DFT results

crystal & system & functional & remark & result \\
\hline
Ru(0001) with no preadsorbed species & band of the twist of CH2 bonded to C and two Ru (one mode per cell) at the reacting site after the step Et* → CH2=CH2* + H* (earlier: Et is adsorbed alone), in-plane cell area of 1.0 nm² & PBEsol & such values missed their lab check in r2SCAN+rVV10; the product may have lower forms & harm. freq. 806 cm^-1 \\
Ge (germanium) & F–Al defect pair (Fᵢ–Al_Ge), at the measured lattice, charge 0, C1 but nearly Cs symmetry, local vibrational mode: the highest of 4, shared by the defect's Al and F & r2SCAN & the cell may be too small & harm. freq. 643 cm^-1; harmonic mode frequency ω (64-site supercell, Brillouin zone sampled at one point) 644 cm^-1 \\